Calculated properties

At the r2SCAN+rVV10 level, the reaction O-H* + O-Al(OH)2* → (O)2Al(OH)* + H2O (condensation; following O-H* + AlMe3 → O-AlMe2* + CH4 and then O-AlMe2* + H2O → O-AlMe(OH)* + CH4 and then O-AlMe(OH)* + H2O → O-Al(OH)2* + CH4; the grafted Al is bonded to one O and one OH of the surface) on hydroxylated α-Al<sub>2</sub>O<sub>3</sub>(0001) slab carrying 15.3 bridging OH groups per square nanometre (A<sub>cell</sub> = 1.37 nm²) shows a H-O distance at the transition state (a bond that the reaction forms) of 1.19 Å, a Al-O distance at the transition state (a bond that the reaction forms) of 1.92 Å, a O-H distance at the transition state (a bond that the reaction breaks) of 1.24 Å, a Al-O distance at the transition state (a bond that the reaction breaks) of 1.93 Å and a lower bound on the transition state's imaginary frequency of 831 cm-1.